Computed values

r2SCAN+rVV10//rev-vdW-DF2 run on H2 adsorbed on Mo(110) precovered with 2.3 PhEt per nm², 1.75 nm² cell, PhEt: ethylbenzene (remark: the same calculation in rev-vdW-DF2 missed its lab check on clean surfaces; it may split as it lands; the clean surface's cell may differ in width) finished: adsorption energy relative to that on the clean surface (positive = destabilized) = -0.03 eV
RPBE//rev-vdW-DF2 run on Ru(EtCp)(dmpd) adsorbed on Ru(0001) precovered with 1.3 dmpd per nm², 1.59 nm² cell, dmpd: 2,4-dimethylpentadienyl (remark: the same calculation in rev-vdW-DF2 missed its lab check on clean surfaces; it binds differently on the clean surface) finished: adsorption energy relative to that on the clean surface (positive = destabilized) = 0.31 eV